r2SCAN run on YAl₂N₃ (P2₁/m) finished: energy of formation = -1.40 eV/atom
PBEsol run on TiSiC2 (P63mc) finished: energy of formation = -0.09 eV/atom